First-principles data

At the PBEsol level, a Sb(Te) center in zinc telluride (in the q = -1 charge state) shows an on-site IFC of Sb (isotropic) of 10.2 eV/Å².